Simulation summary

According to r²SCAN+rVV10, ice XI (H2O) has a c_v at 298 K of 1.67 kJ/(kg K).